DFT results

Formula, Symmetry, Method, Result
LiNi3Ge, Cmcm, r²SCAN, mean Bader basin volume (Li) 2.7 Å³; mean Bader basin volume (Ni) 12.4 Å³; mean Bader basin volume (Ge) 14.7 Å³
CuScSnTe3, P2_1/m, r2SCAN+rVV10, mean Bader basin volume (Cu) 14.6 Å³; mean Bader basin volume (Sc) 11.8 Å³; mean Bader basin volume (Sn) 24.7 Å³; mean Bader basin volume (Te) 37.3 Å³
PtBr2Cl6, C2/c, r2SCAN+rVV10, mean Bader basin volume (Pt) 15.0 Å³; mean Bader basin volume (Br) 29.6 Å³; mean Bader basin volume (Cl) 27.2 Å³
La4Bi2SbSe, P2/m, r2SCAN+rVV10, mean Bader basin volume (La) 24.7 Å³; mean Bader basin volume (Bi) 45.7 Å³; mean Bader basin volume (Sb) 44.1 Å³; mean Bader basin volume (Se) 36.9 Å³
ScInTeO6, P312, r²SCAN, mean Bader basin volume (Sc) 8.9 Å³; mean Bader basin volume (In) 11.4 Å³; mean Bader basin volume (Te) 8.4 Å³; mean Bader basin volume (O) 13.3 Å³
ScHf5Zr3, P6_3/mcm, r²SCAN, mean Bader basin volume (Sc) 12.8 Å³; mean Bader basin volume (Hf) 24.2 Å³; mean Bader basin volume (Zr) 22.6 Å³
MgGa2, P6_3/mmc, r²SCAN, mean Bader basin volume (Mg) 6.8 Å³; mean Bader basin volume (Ga) 24.2 Å³
FePt3, C2/m, r²SCAN, mean Bader basin volume (Fe) 10.0 Å³; mean Bader basin volume (Pt) 16.3 Å³